With LAK on r2SCAN geometries, we obtain for P63mc 4H-SiC with 1.56% substitution of Si by V (7.6×10²⁰ cm⁻³) (periodic neutral impurity centers of C1h symmetry, pseudo-cubic site with a first shell of 4 C, pristine r2SCAN lattice vectors, non-SOC calculation) (remark: not checked against measurements; another form is close in energy, and other methods may prefer it) an atom-projected weight of V at the conduction band edge EC of 17 % and a spin splitting at the bottom of the conduction band (E_minority − E_majority) of -0.089 eV.